Calculated properties

1. ZrN in Fm$\bar{3}$m: DFT-r2SCAN bulk modulus from uniform scaling of the cell at fixed fractional coordinates 263 GPa
2. Ti$_{35}$Si$_{22}$N$_{43}$ in the amorphous state, without spin: DFT-r2SCAN (remark: not checked against measurements; a learned potential made the glass; rough, from one cell) bulk modulus 170 GPa